Simulation summary

V$_{4}$O$_{9}$(OH) in Aem2; HSE06; magnetic moment per atom 0.00 Bohr magnetons per atom
ZnSn$_{2}$Sb$_{2}$ in C2; r2SCAN+rVV10; magnetic moment per atom 0.00 Bohr magnetons per atom
BeO in F$\bar{4}$3m; r2SCAN+rVV10; magnetic moment per atom 0.00 Bohr magnetons per atom
LiTaNb$_{2}$N$_{4}$ in Pnn2; r2SCAN; magnetic moment per atom 0.00 Bohr magnetons per atom